According to hybrid DFT (HSE06), the sulfur–silicon complex (S_O–Si_Hf) in m-HfO2 (charge +1, spin 1/2, on the O site with 4 Hf at a mean 2.20 Å, about C1 symmetry, nucleus: S with 1 Si at 2.18 Å, 1 O at 2.35 Å and 3 Hf at 2.57 to 2.76 Å, part of the defect and with the most spin) (remark: this charge is never the stable one) has a spin density integrated over the atom's Voronoi cell of 0.488 electrons, a s-orbital spin population in the atom's PAW sphere of 0.014 electrons, a l = 1 component of the spin population in the atom's PAW sphere of 0.318 electrons and a d-projected spin magnetization within the atom's PAW sphere of 0.004 electrons.
At the transition-state theory on ωB97M-V//r²SCAN+rVV10 with a CCSD(T) cluster correction level, the etch step (*O)Si(CH3)3 + HF(g) + MeOH(g) → (*O)SiF(CH3)2 + CH3OH(g) + CH4(g) (HF replacing CH3, with MeOH as the proton's relay) on α-cristobalite SiO2(101) with 2.4 OSiMe3 and 2.4 OH per nm² (1.63 nm² cell) (remark: r2SCAN+rVV10 missed its lab check on barriers) shows a log10 k_ads→TS (s⁻¹) at 25 °C, adsorbed state as reactant of -27.7, a log10 k_ads→TS (s⁻¹) at 250 °C, adsorbed state as reactant of -10.7 and a log10 k_ads→TS (s⁻¹) at 600 °C, adsorbed state as reactant of -1.6.